crystal, space group, case, functional, remark, result
isolated Na adatom on an unsupported 1T-HfS₂ monolayer, -, -, rev-vdW-DF2, "a shallow level, mostly set by the cell's size; depends on the cell's size; such values missed their lab check", transition level above valence band (+1/0) 1.01 eV; transition level below conduction band (+1/0) 0.21 eV; transition level relative to the vacuum level (+1/0) -5.51 eV
isolated O adatom on an unsupported 1T-SnS₂ monolayer, -, -, HSE, the same atoms are lower as another defect; such values missed their lab check, transition level above valence band (+2/0) 0.43 eV; transition level below conduction band (+2/0) 2.10 eV; transition level relative to the vacuum level (+2/0) -7.01 eV
monoclinic Al₇ScN₈, "Cm, #8", "Ni_Al, ordered alloy, Wyckoff position 2a, coordinated by 4 N at an average distance of 1.91 Å", DD-RSH-CAM, less sure for a partly filled d or f shell; this method missed its lab check, transition level above valence band (+1/0) 0.74 eV; transition level below conduction band (+1/0) 5.27 eV; transition level above valence band (0/-1) 2.10 eV; transition level below conduction band (0/-1) 3.91 eV
"oxygen interstitial defect in a-In-Zn-O, In/Zn = 2/1", -, site average, HSE, "a learned potential made the glass; not checked against measurements, and a related check on crystals missed", transition level above valence band (0/-2) 1.37 eV
zinc-blende boron phosphide, "F4̄3m, #216", Cr_B, r2SCAN with HSE06 band edges, less sure for a partly filled d or f shell; this method missed its lab check, transition level above valence band (+1/0) 1.03 eV; transition level below conduction band (+1/0) 0.93 eV; transition level above valence band (0/-1) 1.75 eV; transition level below conduction band (0/-1) 0.21 eV
bixbyite indium oxide, "Ia3̄, #206", Cᵢ, r2SCAN with HSE06 band edges + a hydrogenic model with r2SCAN's band mass, a lower state may be missing; the host's gap may be too narrow, transition level above valence band (+2/+1) 2.50 eV; transition level below conduction band (+2/+1) 0.10 eV; transition level above valence band (+1/0) 2.58 eV; transition level below conduction band (+1/0) 0.03 eV
alpha-Al2O3, R-3c, "interstitial O, net spin 2 μB at charge +2 and 1 μB at charge +1", DD-r2SCAN, the same atoms are lower as another defect; the spin is unsure, transition level above valence band (+2/+1) 1.07 eV; transition level below conduction band (+2/+1) 9.08 eV
YAG garnet, -, Ti_Y, r2SCAN with HSE06 band edges, less sure for a partly filled d or f shell; the host's gap may be too narrow; this method missed its lab check, transition level above valence band (+1/0) 3.30 eV; transition level below conduction band (+1/0) 2.95 eV; transition level above valence band (0/-1) 5.01 eV; transition level below conduction band (0/-1) 1.24 eV
baddeleyite (zirconia), -, "C_O, Wyckoff position 4e, coordinated by 3 Zr and 1 O at an average distance of 2.21 Å", HSE, the host's gap may be too narrow, transition level above valence band (+4/+3) 2.62 eV; transition level below conduction band (+4/+3) 2.65 eV; transition level above valence band (-1/-2) 3.34 eV; transition level below conduction band (-1/-2) 1.93 eV
t-hafnium oxide, -, H_O, DD-RSH-CAM, the carriers may be the host's own; this method missed its lab check, transition level above valence band (+3/+1) 3.96 eV; transition level below conduction band (+3/+1) 3.35 eV
cristobalite-like germanium diselenide, "I4̄2d, #122", Y_Ge, HSE, the host's gap may be too narrow; not checked against measurements, transition level above valence band (+1/-1) 0.70 eV; transition level below conduction band (+1/-1) 1.78 eV
sinoite (disilicon dinitride oxide), -, "v_O, net spin moment: 1 μB for charge -1, 0 μB for charge -2", DD-r2SCAN, -, transition level above valence band (-1/-2) 7.33 eV; transition level below conduction band (-1/-2) 0.72 eV